InGaPSb (space group Pmm2); PET-MAD-S 1.6 (machine-learned potential); energy of mixing from In2PSb and Ga2PSb in the P-4m2 structure 19.89 meV/atom